| formula | symmetry | case | functional | remark | result |
|---|---|---|---|---|---|
| Ni8Au | No. 139 | - | LDA | doubtful: it includes the strain energy of another functional's geometry | energy of formation 0.07 eV/atom |
| Ca2Ta2O7 | C2/m | Mo substituting for Ta, 1 in 6 | HSE06 | - | calculated widest gap near the Fermi level 2.723 eV; calculated gap between filled and empty levels 2.392 eV; net spin moment of the cell 1 μB |
| Ti8Ga4CN3 | No. 164 | Al_Ga (site 1 of 2), Al doping level: 8.33% | MS-PBEl | - | density of states within about 0.4 eV of the Fermi level 0.405 states/eV per atom |
| ZrFe4Ge2 | No. 136 | - | PBEsol | - | density 8.434 g/cm³; mean distance to the nearest neighbour 2.384 Å; lattice constant a 6.941 Å; lattice constant c 3.759 Å; mean distance from Ge to its 6 nearest neighbours 2.365 Å |
| Sr2CdO3 | No. 71 | - | PBEsol | doubtful | hole mass (harmonic mean over directions) 1.085 m_e |
| MnNiSn | No. 216 | (110) facet, 4.1 Å thick | r2SCAN+rVV10 | doubtful | spin polarisation near the Fermi level -29.63 % |
| Cs2NaFeBr6 | No. 139 | neutral Na_i, 30-atom simulation cell | PBEsol | not the ground state | largest shift of a host atom 0.606 Å |
| Hf6CN2 | P-31m | neutral C interstitial, 27-atom cell | HSE06 | - | density of states within about 0.4 eV of the Fermi level 0.407 states/eV per atom |